Computed values

C<sub>18</sub>H<sub>4</sub>Cl<sub>4</sub>As<sub>4</sub>S<sub>4</sub> (space group P-1), +1.5% uniaxial strain along [001]
functional: PET-OMat-S+D3(BJ) (machine-learned potential)
volume per atom: 16 Å3/atom